Computed values

[r2SCAN] EuAuHg2 [Cmcm], (010) surface (remark: on (010), next to Au and Eu): r²SCAN barrier height E_b for dissociative chemisorption of gaseous H2 = 0.762 eV, r2SCAN final-state (FS) energy of H2 split into neighbouring adsorbates = 0.52 eV, E_TS(H2 dissociation, r²SCAN) = 0.76 eV
[r2SCAN] Mg6CdIn [P-6m2], (0001) surface (remark: on the Mg3In side of (0001), nearest to Mg): r²SCAN barrier height E_b for dissociative chemisorption of gaseous H2 = 1.038 eV, E_TS(H2 dissociation, r²SCAN) = 1.04 eV
[r2SCAN] ZrPdGe [Pnma], (210) surface (remark: on (210), nearest to Pd): r²SCAN barrier height E_b for dissociative chemisorption of gaseous H2 = 0.126 eV
[r2SCAN] Al2ZnGeN4 [No. 31], (010) surface (remark: on (010), with the saddle 0.09 eV below the gas): r²SCAN barrier height E_b for dissociative chemisorption of gaseous H2 = 0 eV
[r2SCAN] brezinaite (Cr3S4) [C2/m], (100) surface (remark: on (100), next to S): r²SCAN barrier height E_b for dissociative chemisorption of gaseous H2 = 1.955 eV, E_TS(H2 dissociation, r²SCAN) = 1.95 eV
[r2SCAN] HgBeS2 (mercury beryllium sulfide) [No. 122], (110) surface (remark: on (110), nearest to Hg and S): r²SCAN barrier height E_b for dissociative chemisorption of gaseous H2 = 0.826 eV, r2SCAN final-state (FS) energy of H2 split into neighbouring adsorbates = 0.13 eV, E_TS(H2 dissociation, r²SCAN) = 0.83 eV
[r2SCAN] Mn3WS6 [R3], (11-23) surface (remark: on the Mn2S3 side of (11−23), next to Mn and S): r²SCAN barrier height E_b for dissociative chemisorption of gaseous H2 = 0.796 eV, r2SCAN final-state (FS) energy of H2 split into neighbouring adsorbates = 0.36 eV, E_TS(H2 dissociation, r²SCAN) = 0.80 eV
[the study of a molecule's splitting in DFT (r²SCAN, on a path from the gas that only a learned potential relaxed)] Hf4N3 [R3m], (10-11) surface (remark: on the first side of (10−11)): r²SCAN barrier height E_b for dissociative chemisorption of gaseous H2 = 0 eV
[r2SCAN] Ti2CSe [P63/mmc], (0001) surface (remark: on (0001), with the saddle 0.10 eV below the gas): r²SCAN barrier height E_b for dissociative chemisorption of gaseous H2 = 0 eV
[r2SCAN] ordered Cd0.75Zn0.25S [No. 215], (110) surface (remark: on (110), nearest to Cd and S): r²SCAN barrier height E_b for dissociative chemisorption of gaseous H2 = 0.14 eV, ΔE‡_diss(H2*, r²SCAN) = 0.27 eV, E_TS(H2 dissociation, r²SCAN) = 0.14 eV
[r2SCAN] NdCu4Al8 [I4/mmm], (100) surface (remark: on the Al side of (100), next to Al and Cu): r²SCAN barrier height E_b for dissociative chemisorption of gaseous H2 = 0.428 eV, r2SCAN final-state (FS) energy of H2 split into neighbouring adsorbates = -0.53 eV, E_TS(H2 dissociation, r²SCAN) = 0.43 eV
[r2SCAN] In2AgAsTe2 [No. 119], (100) surface (remark: on (100), next to In and Te): r²SCAN barrier height E_b for dissociative chemisorption of gaseous H2 = 0.554 eV, E_TS(H2 dissociation, r²SCAN) = 0.55 eV, r2SCAN final-state (FS) energy of H2 split into neighbouring adsorbates = 0.26 eV
[r2SCAN] ordered Cd0.25Zn0.75S [No. 215], (100) surface (remark: on (100), next to S and Zn): r²SCAN barrier height E_b for dissociative chemisorption of gaseous H2 = 0.917 eV, r2SCAN final-state (FS) energy of H2 split into neighbouring adsorbates = 0.43 eV, E_TS(H2 dissociation, r²SCAN) = 0.92 eV
[r2SCAN] SnHgAg2Se2S2 [No. 5], (101) surface (remark: on (101), next to S and Sn): r²SCAN barrier height E_b for dissociative chemisorption of gaseous H2 = 0.609 eV, E_TS(H2 dissociation, r²SCAN) = 0.61 eV, r2SCAN final-state (FS) energy of H2 split into neighbouring adsorbates = -0.35 eV
[r2SCAN] Y3GaO (yttrium gallium oxide) [No. 63], (010) surface (remark: on (010), with the saddle 0.23 eV below the gas): r²SCAN barrier height E_b for dissociative chemisorption of gaseous H2 = 0 eV
[r2SCAN] Hf8C3N2 [C2/m], (221) surface (remark: on (221), with the saddle 0.12 eV below the gas): r²SCAN barrier height E_b for dissociative chemisorption of gaseous H2 = 0 eV
[the study of a molecule's splitting in DFT (r²SCAN, on a path from the gas that only a learned potential relaxed)] Zr4Zn2O [Fd-3m], (111) surface (remark: on the Zr side of (111)): r²SCAN barrier height E_b for dissociative chemisorption of gaseous H2 = 0 eV
[r2SCAN] Nd3ZnN [Pm-3m], (100) surface (remark: on the Nd2N side of (100), with the saddle 0.04 eV below the gas): r²SCAN barrier height E_b for dissociative chemisorption of gaseous H2 = 0 eV
[r2SCAN] Mg3Ag4In [R-3m], (01-18) surface (remark: on (01−18), next to Ag and Mg): r²SCAN barrier height E_b for dissociative chemisorption of gaseous H2 = 0.772 eV, E_TS(H2 dissociation, r²SCAN) = 0.77 eV
[r2SCAN] lanthanum oxytelluride [No. 139], (103) surface (remark: on (103), next to La and O): r²SCAN barrier height E_b for dissociative chemisorption of gaseous H2 = 0.65 eV, ΔE‡_diss(H2*, r²SCAN) = 0.74 eV, E_TS(H2 dissociation, r²SCAN) = 0.65 eV, r2SCAN final-state (FS) energy of H2 split into neighbouring adsorbates = 0.52 eV
[r2SCAN] InZr2N MAX phase, (10-10) surface (remark: on (10−10)): r²SCAN barrier height E_b for dissociative chemisorption of gaseous H2 = 0 eV
[the study of a molecule's splitting in DFT (r²SCAN, on a path from the gas that only a learned potential relaxed)] antiperovskite BiCa3N, (110) surface (remark: on (110)): r²SCAN barrier height E_b for dissociative chemisorption of gaseous H2 = 0 eV
[r2SCAN] V3GaN (vanadium gallium nitride) [No. 63], (130) surface (remark: on (130), with the saddle 0.42 eV below the gas): r²SCAN barrier height E_b for dissociative chemisorption of gaseous H2 = 0 eV
[r2SCAN] Zr4AlN2 [Cmcm], (130) surface (remark: on (130), with the saddle 0.42 eV below the gas): r²SCAN barrier height E_b for dissociative chemisorption of gaseous H2 = 0 eV
[r2SCAN] CaSn2As2 (calcium tin arsenide) [No. 166], (0001) surface (remark: on (0001), next to Sn): r²SCAN barrier height E_b for dissociative chemisorption of gaseous H2 = 1.628 eV, r2SCAN final-state (FS) energy of H2 split into neighbouring adsorbates = 1.10 eV, E_TS(H2 dissociation, r²SCAN) = 1.63 eV
[r2SCAN] NiGaAlO4 (nickel gallium aluminum oxide) [No. 74], (001) surface (remark: on (001), with the saddle 0.14 eV below the gas): r²SCAN barrier height E_b for dissociative chemisorption of gaseous H2 = 0 eV
[r2SCAN] Zn2GeS4 [No. 82], (001) surface (remark: on (001), next to S and Zn): r²SCAN barrier height E_b for dissociative chemisorption of gaseous H2 = 0.289 eV, ΔE‡_diss(H2*, r²SCAN) = 0.36 eV, E_TS(H2 dissociation, r²SCAN) = 0.29 eV
[the study of a molecule's splitting in DFT (r²SCAN, on a path from the gas that only a learned potential relaxed)] Zr5Sn3N (zirconium tin nitride) [No. 193], (11-22) surface (remark: on (11−22)): r²SCAN barrier height E_b for dissociative chemisorption of gaseous H2 = 0 eV
[r2SCAN] Rh2In5 intermetallic [No. 12], (31-1) surface (remark: on (31−1), nearest to Rh): r²SCAN barrier height E_b for dissociative chemisorption of gaseous H2 = 0.165 eV
[r2SCAN] Zr4BN3 [No. 65], (201) surface (remark: on (201), next to B and Zr): r²SCAN barrier height E_b for dissociative chemisorption of gaseous H2 = 0.091 eV, ΔE‡_diss(H2*, r²SCAN) = 0.28 eV, E_TS(H2 dissociation, r²SCAN) = 0.09 eV, r2SCAN final-state (FS) energy of H2 split into neighbouring adsorbates = -0.31 eV
[r2SCAN] NbGaGe (niobium gallium germanide) [No. 43], (100) surface (remark: on (100), with the saddle 0.14 eV below the gas): r²SCAN barrier height E_b for dissociative chemisorption of gaseous H2 = 0 eV
[r2SCAN] Zr3Co4Ge4 (zirconium cobalt germanide) [No. 71], (121) surface (remark: on (121), with the saddle 0.37 eV below the gas): r²SCAN barrier height E_b for dissociative chemisorption of gaseous H2 = 0 eV